tetragonal FeBr4 (space group No. 121) by r²SCAN+D3(BJ) => DOS near EF (about ±0.2 eV) 0.831 states/eV per atom, DOS spin polarization near EF 95.98 %, G_Hill 3.00 GPa, Hill-averaged Young's modulus 8.32 GPa, single-crystal elastic constant C11 15.02 GPa, single-crystal elastic constant C12 9.00 GPa
triclinic Al4Ag5 (space group No. 2), ε_[001] = +1.5%, uniaxial by r2SCAN => maximum first-shell bond length around silver 2.962 angstrom, mean lateral strain ε_lat -0.442 %